DFT results

Task: estimate the HSE06 result for the Hg<sub>Cu</sub> defect (site 2 of 2) in Cu<sub>2</sub>I<sub>3</sub> (Cc) (1/12 substitution).
Answer: electronic density of states near the Fermi level (within about 0.4 eV) 0.659 states/eV per atom

Q: What does r²SCAN give for the neutral V<sub>Si</sub> defect in Au<sub>6</sub>Si (P4/mmm) (28 atoms per supercell)?
A: The electronic density of states near the Fermi level (within about 0.4 eV) is 0.285 states/eV per atom.

Task: estimate the HSE06 result for the La<sub>Sr</sub> defect (8-fold site) in Sr<sub>5</sub>In<sub>3</sub> (Fmmm) (1/20 substitution).
Answer: electronic density of states near the Fermi level (within about 0.4 eV) 0.804 states/eV per atom

Q: What does r²SCAN+D3(BJ) give for Mg<sub>3</sub>N<sub>2</sub> (11-20) (R-3c) (10.8 Å thick)?
A: The ionization potential is 2.92 eV.

Q: What does PET-OMat-S (machine-learned potential) give for the S<sub>As</sub> defect in chalcopyrite CdSiAs<sub>2</sub> (1/16 substitution)?
A: The substitution energy is -0.09 eV.

Q: What does r²SCAN give for LaFeO<sub>3</sub> (11-20) (R-3c) (5.4 Å thick) (remark: doubtful: it includes the strain energy of another functional's geometry)?
A: The surface energy γ is 0.86 J m⁻².

Task: estimate the PBEsol+D3(BJ) result for a neutral Al-on-In antisite (site 1 of 2) in In2GaAlAs4 (R3m) (32-atom cell, from the pure elements) (remark: doubtful: it includes the strain energy of another functional's geometry).
Answer: formation energy E<sub>f</sub> -0.37 eV

Q: What does PBEsol give for Hf substituting for Y in Y2AgNi3Ge4 (C222) (1 in 6)?
A: The substitution energy is 1.45 eV.